Computed values

Within HSE06 (partly with r2SCAN force constants) + T-matrix and Boltzmann transport, Ge on C's site in 4H-SiC [P63mc] (4H polytype, hexagonal (h) C site, charge +2, 2 unpaired electrons, no free-carrier scattering, averaged over directions) (remark: the same calculation in r2SCAN missed its lab check on dopants that give free carriers; the defect's scattering is probably a little low; leaves out scattering by the defect's spin or reorientation; rough, as its electronic state depends on the k-points; the force constants are rough) is found to have a defect concentration giving ΔκL/κL,0 = −10% at 300 K of 4.6e+17 cm^-3 and a defect concentration giving ΔκL/κL,0 = −50% at 300 K of 9.2e+18 cm^-3. Within r2SCAN + T-matrix and Boltzmann transport, an O substitutional (O_C) in C [Fd3̄m, no. 227] (charge -1, 1 unpaired electron, no free-carrier scattering) (remark: this method missed its lab check on dopants that give free carriers; leaves out scattering by the defect's spin or reorientation; rough, as its spin state depends on the k-points) is found to have a defect concentration giving ΔκL/κL,0 = −10% at 300 K of 1.8e+18 cm^-3 and a defect concentration giving ΔκL/κL,0 = −50% at 300 K of 2.6e+19 cm^-3.